DFT results

Y3BiO6 (R-3, rhombohedral) by HSE06 => magnetization M 0.0 μB/atom
Os2NbGa (Fm-3m), (331) surface by r2SCAN => surface energy σ 2.9 J m-2